First-principles data

When MoO(NH)(OH)Cl₂* → Mo(NH)(OH)Cl₂* + O* on the Mo/N-terminated β-Mo₂N(001) surface is calculated with harmonic transition-state theory on rev-vdW-DF2 (remark: this method missed its lab check on barriers; the program warned about an electronic state), the log10 of the backward rate constant in s⁻¹ (300 °C, per site at unit coverages) is -0.3.
When the gas-phase reaction LaCp2(OH) → LaCp2 + OH is calculated with a collision-limit estimate on r2SCAN-D4//PBE0-D3(BJ) (remark: not checked against measurements), the log10 of an upper bound on the high-pressure rate constant in s⁻¹ (200 °C) is -39.3, the log10 of an upper bound on the high-pressure rate constant in s⁻¹ (300 °C) is -29.6 and the log10 of an upper bound on the high-pressure rate constant in s⁻¹ (400 °C) is -22.8.
When gaseous ZrCl3(dmp) (name: trichloro(3-dimethylaminopropyl)zirconium) is calculated with PBE0-D3(BJ)//ωB97X-D3(BJ) (remark: not checked against measurements), the vertical ionization energy is 8.95 eV, the adiabatic ionization energy is 7.78 eV, the vertical electron affinity is 0.36 eV, the adiabatic electron affinity is 0.80 eV and the anion vertical detachment energy is 1.18 eV.
When the dissociation step CH₃NH(a) → CH₃(a) + NH(a) on the Si-terminated (101̄1) slab of hexagonal MoSi₂ is calculated with optB88-vdW//rev-vdW-DF2 (remark: the same calculation in rev-vdW-DF2 missed its lab check), the activation barrier from the adsorbed reactant is 2.26 eV.
We ran DFT-r2SCAN on an As-site vacancy in zinc-blende gallium(III) arsenide (F4̄3m, No. 216) (charge +3, atom: Ga with 3 As at 2.39 Å, 3.0 Å from the defect) and found that its Bader charge of Ga (ground state) is 0.62 e and its change in the Bader charge of Ga (from the perfect crystal) is -0.05 e.
When a Ga atom (bonded to 4 O; 2.73 Å from the defect) at interstitial H (charge +1; as a hydroxyl; nearest metals In at 2.5 Å, Ga at 2.7 Å, In at 2.7 Å, In at 2.9 Å and Ga at 2.9 Å) in amorphous 2:1:2 indium-gallium-zinc oxide is calculated with LAK on r2SCAN geometries (remark: such values missed their lab check; a learned potential made the glass), the quadrupole coupling C_Q of ⁷¹Ga is -18.0 MHz.
We ran CCSD(T)//ωB97X-D3(BJ) on the gas-phase dissociation Zn(vinyl)2 → Zn(vinyl) + C2H3 (remark: not checked against measurements) and found that its bond dissociation energy at 0 K is 3.63 eV.
When the gas-phase dissociative ionization e⁻ + GaH3(OMe2) → GaH3⁺ (as loosely held pieces) + Me2O + 2 e⁻ is calculated with ωB97M-V//ωB97X-D3(BJ) (remark: not checked against measurements), the thermochemical threshold energy at 0 K is 10.88 eV.